Computed values

The reaction Sc(THF)* + 3 F* → Sc vacancy + ScF3(THF)(g) at a top Sc atom (originally bonded to 5 F) on ScF₃(100), fivefold site (lateral cell area of 1.62 nm²) was studied in RPBE//r2SCAN+rVV10 (remark: not checked against measurements; includes a rearrangement of the surface; the vacancy's form may be peculiar to r2SCAN+rVV10), where its etch product desorption energy equals 4.35 eV.
The reaction Ga(acnac)2* + F* → Ga vacancy + GaF(acnac)2(g) (acnac = 4-iminopent-2-en-2-olate) at a top Ga atom (originally bonded to 5 F) on GaF₃(01-12), fivefold site (lateral cell area of 2.01 nm²) was studied in rev-vdW-DF2//r2SCAN+rVV10 (remark: not checked against measurements; a state may be metastable), where its etch product desorption energy equals 3.43 eV.